Simulation summary

[r²SCAN+rVV10] monoclinic (P21/c) HfO2 with La on 3.12% of the cation sites, Y on 3.12% of the cation sites and compensating vacancies on 1.56% of the O sites, stress-free, one quasi-random Hf30LaYO63 cell: mean Z* of La = 4.32 e, mean Z* of Hf = 5.11 e, mean Z* of Y = 3.93 e, mean Z* of O = -2.57 e